We ran r2SCAN+rVV10 with HSE06 band edges on P63/mmc Ru(0001) on Fm-3m CaS(100) (remark: this method failed a lab check: a barrier's change between two metals on one substrate) and found that its E_c − E_F at the interface is 0.50 eV and its E_F − E_v at the interface is 2.89 eV.

We ran r²SCAN on a NiAl/diamond (111) Schottky junction and found that its interfacial energy per unit area (γ_int) is 3.88 J/m2.

We ran r²SCAN on an OsB2/diamond (001) Schottky junction and found that its interfacial energy per unit area (γ_int) is 4.22 J/m2.

When Tl(0001) on MgTiO3(10−14) (ilmenite structure) is calculated with r2SCAN+rVV10, the metal–substrate distance is 2.23 Å.

When a Hf2Si/GaN (0001) Schottky junction is calculated with r2SCAN with HSE06 band edges (remark: this method failed its lab check), the E_c − E_F at the interface is 1.31 eV and the E_F − E_v at the interface is 1.84 eV.

When a Rh2Si/AlP (110) Schottky junction is calculated with r2SCAN with HSE06 band edges (remark: this method failed a lab check: a barrier's change between two contacts on one III–V crystal; this method failed a lab check: a barrier's change between two nitrides or other such compounds on Si or Ge), the E_c − E_F at the interface is 0.77 eV and the E_F − E_v at the interface is 1.48 eV.

We ran r2SCAN with HSE06 band edges on HfRh3 on AlGaN2(0001) (remark: this method failed its lab check) and found that its E_c − E_F at the interface is 1.93 eV and its E_F − E_v at the interface is 2.26 eV.

When the Zn0.375Cd0.3125Mg0.3125S0.875Se0.125/Zn0.75Hg0.25Se heterojunction (substrate: GaAs(001)) is calculated with HSE06+SOC, the CBO (Zn0.75Hg0.25Se − Zn0.375Cd0.3125Mg0.3125S0.875Se0.125) is -0.521 eV, the VBO (Zn0.375Cd0.3125Mg0.3125S0.875Se0.125 − Zn0.75Hg0.25Se) is -0.992 eV, the theoretical E_g(Zn0.375Cd0.3125Mg0.3125S0.875Se0.125) is 2.973 eV and the theoretical E_g(Zn0.75Hg0.25Se) is 1.459 eV.